Simulation summary

compound; symmetry; case; functional; remark; result
perovskite KTaO3; -; (001) plane strained biaxially by -3%, remaining dimensions unchanged; r²SCAN; doubtful; m_h* (harmonic average over directions) 1.404 m_e
hexagonal NiSe; P63/mmc, hexagonal; -; LAK; -; density of states within about 0.2 eV of the Fermi energy 0.610 states/eV per atom